First-principles data

PBEsol on HSE06 geometries gives La substituting for Zr (La_Zr) in ordered Hf0.5Zr0.5O2 (Pc) (polar orthorhombic phase, Hf and Zr in alternate (001) planes, charge +1, spin 1, about C1 symmetry, nucleus: Hf with 7 O at 2.02 to 2.27 Å, 8.31 Å from the atom with the most spin) (remark: a lower, rearranged state exists; the defect's images may have set the spin's place; the isotropic part lacks core polarization) a ¹⁷⁷Hf Fermi contact hyperfine interaction of 4.41 MHz and an axial part (A∥ − A_iso)/2 of the ¹⁷⁷Hf hyperfine tensor of 2.60 MHz.

LAK on r2SCAN geometries gives a Ga atom (bonded to 4 O; 3.97 Å from the defect) at an O vacancy with one H 3.1 Å away (charge -1; as H on metal; the missing O was bonded to 3 Ga; the metals nearest to the vacant site are Ga at 1.6 Å, Ga at 2.3 Å, Ga at 2.6 Å, Ga at 3.0 Å and Zn at 3.2 Å) in amorphous oxide with a metal composition of In:Ga:Zn = 1:4:1 (remark: such values missed their lab check; a learned potential made the glass; it may ionize in a larger cell; metals trap two of the electrons, and in HSE06 such forms are almost never as stable as charge +1; includes a lasting rearrangement of the glass) a ⁷¹Ga C_Q of -14.3 MHz.

DFT-r2SCAN gives P42/nmc-phase Hf0.5Zr0.5O2 whose cation sites are 6.25% La and whose anion sites are 3.12% Cl (stress-free, one quasi-random Hf15Zr15La2O62Cl2 cell) (remark: the same calculation in r2SCAN+rVV10 missed its lab check; the tetragonal cell is distorted, and is tetragonal only on average) a one third of the trace of the static dielectric tensor at fixed strain of 31.5, a lowest eigenvalue of the clamped static dielectric tensor of 23.4, a second-largest principal static permittivity at constant strain of 29.6 and a maximum principal value of the clamped static dielectric tensor (constant strain) of 41.7.

rev-vdW-DF2 gives HCOOH* → COOH* + H* on Ru(0001) with 1.3 2,4-dimethylpentadienyl ligands per nm² preadsorbed (1.59 nm² cell, dmpd: 2,4-dimethylpentadienyl) (remark: not checked against measurements) a reaction energy at infinite separation of the adsorbed species of -0.78 eV.